Calculated properties

r2SCAN predicts that CdZn2As2 (P42/nmc) has a K_0 of 62 GPa.